When BaCrO4 (Pnma) at ambient pressure is measured, the band gap is 2.63 eV. Calculations on tetragonal barium chromate (space group I41/a) (pressurized to 5 GPa) with HSE06 hybrid DFT yield a calculated energy gap of 4.1 eV.
With DFT-LDA, we obtain for Pd3Ag2 (space group P4/mmm) (+2% biaxial strain in the (001) plane, other dimensions held) a calculated energy gap of 0.0 eV.
Calculations on PbMgSSe (space group R3m) (at 2 GPa) with r2SCAN meta-GGA yield a volume strain ε_V of -2.973 %.
Calculations on B2 CoGa ((111) biaxial strain, ε = +0.75%) with PET-OMat-S (machine-learned potential) yield a strain energy per atom of 1.392 meV per atom and a mean in-plane normal stress in the tension-positive convention of 2.460 GPa.
With SOGGA11, we obtain for monoclinic Hf3Ta2Co2 (space group C2/m) (pressurized to 8 GPa) a density of states within about 0.2 eV of the Fermi energy of 0.768 states/eV per atom.
In experiments on MnNi2Ga (Fm-3m), the saturation moment per atom is 1.05 μB. Calculations on tetragonal MnNi2Ga (space group P4/mmm) with GGA-PBEsol (remark: not the ground state) yield a net spin moment of 0.0 Bohr magnetons per atom.
Experiment gives InSe (R3m) a band gap of 1.25 eV (γ, single crystal, 298 K, PL peak energy, exfoliated multilayer flake about 20 nm thick, photoluminescence). Calculations on 3R-indium monoselenide with GW (G0W0@r2SCAN) yield a calculated energy gap of 1.4 eV.
Calculations on trigonal TaPt2Se3Te3 (space group P3m1) with mBEEF yield a density of states within about 0.2 eV of the Fermi energy of 0.413 states/eV per atom.